Compound, Symmetry, System, Functional, Remark, Result
Rh4MoTi5, #123, -, vdW-DF-C09, -, DOS within ~0.2 eV of E_F 0.890 states/eV per atom
GaBa2Se, #63, -, LDA, -, DOS within ~0.2 eV of E_F 0.649 states/eV per atom
LiSbO2, #129, -, PBEsol, -, V/N 13.0 Å3/atom
WZrN2, #174, -1% equibiaxial strain in (0001), MACE-MPA-0 (machine-learned potential), -, strain energy per atom 2.772 meV/atom; average in-plane stress (tensile positive) -3.938 GPa
Sn3MgPbSe2Te3, #38, -1% equibiaxial strain in (001), PBEsol, -, average in-plane stress (tensile positive) -1.487 GPa
Nb2SrBa3O9, #194, +2% equibiaxial strain in (0001), SevenNet-l3i5 (machine-learned potential), -, strain energy per atom 6.576 meV/atom; average in-plane stress (tensile positive) 2.984 GPa
Mn2GeBr6, #163, -, r²SCAN+rVV10, doubtful, CBM effective mass 4.74 m_e
PdNiInSn, P4mm, "-3.6% uniaxial strain along [001], other dimensions held", r2SCAN, -, DOS within ~0.2 eV of E_F 0.350 states/eV per atom; ⟨v_F⟩ 7.006 10⁵ m/s; strain energy per atom 17.42 meV/atom; uniaxial stress σ (positive in tension) -9.418 GPa
CoOsCaC2, #119, -, PBEsol, -, bulk elastic modulus 131 GPa
Pb5Sn3O8, #107, -, rSCAN, -, CBM effective mass 0.33 m_e
ZnCu2Mg3, #65, -, LDA, doubtful: it includes the strain energy of another functional's geometry, ΔH_f -0.07 eV atom⁻¹
SrY4Te5, R-3m, -, PBEsol, doubtful, DOS within ~0.2 eV of E_F 0.432 states/eV per atom